the reaction Ru(PhEt)(chd)(g) + 5 CH3CH2OH(g) → Ru(s) + 5 CH3CHO(g) + 7 C2H4(g), PhEt: ethylbenzene, chd: 1,3-cyclohexadiene
functional: RPBE//rev-vdW-DF2
remark: this method missed its lab check, putting depositions too far uphill
electronic reaction energy: 3.98 eV
reaction free energy with each gas at 1 bar (200 °C): -1.95 eV
reaction free energy with each gas at 1 bar (300 °C): -3.01 eV
reaction free energy with each gas at 1 bar (400 °C): -4.06 eV

the reaction MoH2Cp2(g) + 10 H2O(g) → Mo(s) + 10 CO(g) + 16 H2(g)
functional: RPBE//rev-vdW-DF2
remark: this method missed its lab check, putting depositions too far uphill
electronic reaction energy: 14.07 eV
reaction free energy with each gas at 1 bar (200 °C): 1.32 eV
reaction free energy with each gas at 1 bar (300 °C): -0.66 eV
reaction free energy with each gas at 1 bar (400 °C): -2.67 eV

reaction Ni(iPr-dad)2(g) + 25/2 AlH(CH3)2(g) → NiAl(s) + 23/2 AlH2(CH3)(g) + 17/2 CH3CCH(g) + 4 HCN(g) + 12 H2(g), iPr-dad: 1,4-diisopropyl-1,4-diazabutadiene
functional: r2SCAN+rVV10//rev-vdW-DF2
remark: this method missed its lab check, putting depositions too far uphill
electronic reaction energy: 35.89 eV
reaction free energy with each gas at 1 bar (200 °C): 16.99 eV
reaction free energy with each gas at 1 bar (300 °C): 13.88 eV
reaction free energy with each gas at 1 bar (400 °C): 10.79 eV

reaction Sc(Me-amd)3(g) + 2 [AlCl3]2(g) + 4 H2(g) → Al3Sc(s) + Al(Me-amd)Cl2(g) + 2 CH3CHNCH3(g) + 2 HCN(g) + 10 HCl(g), Me-amd: N,N'-dimethylacetamidinate
functional: optB88-vdW//rev-vdW-DF2
remark: this method missed its lab check, putting depositions too far uphill
electronic reaction energy: 17.89 eV
reaction free energy with each gas at 1 bar (200 °C): 11.64 eV
reaction free energy with each gas at 1 bar (300 °C): 10.45 eV
reaction free energy with each gas at 1 bar (400 °C): 9.27 eV

reaction Ru(tmm)(CO)3(g) + 2 SiH3Cl(g) → RuSi(s) + SiCl2(g) + 2 C2H4(g) + 3 CO(g) + 2 H2(g), tmm: trimethylenemethane
functional: optB88-vdW//rev-vdW-DF2
remark: this method missed its lab check, putting depositions too far uphill
electronic reaction energy: 2.76 eV
reaction free energy with each gas at 1 bar (200 °C): -0.84 eV
reaction free energy with each gas at 1 bar (300 °C): -1.55 eV
reaction free energy with each gas at 1 bar (400 °C): -2.24 eV

overall reaction Ti(C$_{6}$H$_{6}$)$_{2}$(g) + 4 SiHCl$_{3}$(g) = TiSi$_{2}$(s) + 2 C$_{6}$H$_{6}$(g) + 2 SiCl$_{4}$(g) + 4 HCl(g)
functional: optB88-vdW//rev-vdW-DF2
remark: this method missed its lab check, putting depositions too far uphill
electronic reaction energy: 1.82 eV
reaction free energy with each gas at 1 bar (200 °C): 0.11 eV
reaction free energy with each gas at 1 bar (300 °C): -0.24 eV
reaction free energy with each gas at 1 bar (400 °C): -0.58 eV

overall reaction W(CH$_{3}$)$_{6}$(g) + 4 SiH$_{3}$Cl(g) = WSi$_{2}$(s) + 2 SiCl$_{2}$(g) + 6 H$_{2}$(g) + 6 CH$_{3}$(g)
functional: rev-vdW-DF2
remark: this method missed its lab check, putting depositions too far uphill
electronic reaction energy: 8.79 eV
reaction free energy with each gas at 1 bar (200 °C): 2.08 eV
reaction free energy with each gas at 1 bar (300 °C): 0.86 eV
reaction free energy with each gas at 1 bar (400 °C): -0.35 eV

the reaction Ir(EtCp)(cod)(g) + 81/2 N2O(g) → Ir(s) + 15 CO2(g) + 81/2 N2(g) + 21/2 H2O(g), cod: 1,5-cyclooctadiene
functional: r2SCAN+rVV10//rev-vdW-DF2
remark: this method missed its lab check, putting depositions too far uphill
electronic reaction energy: -99.75 eV
reaction free energy with each gas at 1 bar (200 °C): -119.46 eV
reaction free energy with each gas at 1 bar (300 °C): -123.18 eV
reaction free energy with each gas at 1 bar (400 °C): -126.97 eV

reaction NbBr$_{5}$(g) + 9/2 SiH$_{3}$CH$_{3}$(g) → NbSi$_{2}$(s) + 5/2 SiBr$_{2}$(g) + 27/4 H$_{2}$(g) + 9/2 CH$_{3}$(g)
functional: r2SCAN+rVV10//rev-vdW-DF2
remark: this method missed its lab check, putting depositions too far uphill
electronic reaction energy: 11.39 eV
reaction free energy with each gas at 1 bar (200 °C): 5.42 eV
reaction free energy with each gas at 1 bar (300 °C): 4.34 eV
reaction free energy with each gas at 1 bar (400 °C): 3.26 eV

the reaction Ni(PF3)4(g) + 2 SiH3Cl(g) → NiSi(s) + 4 PF3(g) + SiCl2(g) + 3 H2(g)
functional: r2SCAN+rVV10//rev-vdW-DF2
remark: this method missed its lab check, putting depositions too far uphill
electronic reaction energy: 3.16 eV
reaction free energy with each gas at 1 bar (200 °C): -0.56 eV
reaction free energy with each gas at 1 bar (300 °C): -1.25 eV
reaction free energy with each gas at 1 bar (400 °C): -1.93 eV

reaction 2/3 Ru3(CO)12(g) + 3 SiH4(g) → Ru2Si3(s) + 8 CO(g) + 6 H2(g)
functional: rev-vdW-DF2
remark: this method missed its lab check, putting depositions too far uphill
electronic reaction energy: 2.79 eV
reaction free energy with each gas at 1 bar (200 °C): -4.33 eV
reaction free energy with each gas at 1 bar (300 °C): -5.68 eV
reaction free energy with each gas at 1 bar (400 °C): -7.02 eV

reaction 1/2 IrAl(s) + AlH(CH3)2(g) → 1/2 IrAl3(s) + 1/4 C(s) + 7/4 CH4(g)
functional: RPBE//rev-vdW-DF2
remark: this method missed its lab check, putting depositions too far uphill
electronic reaction energy: -1.88 eV
reaction free energy with each gas at 1 bar (200 °C): -1.88 eV
reaction free energy with each gas at 1 bar (300 °C): -1.91 eV
reaction free energy with each gas at 1 bar (400 °C): -1.93 eV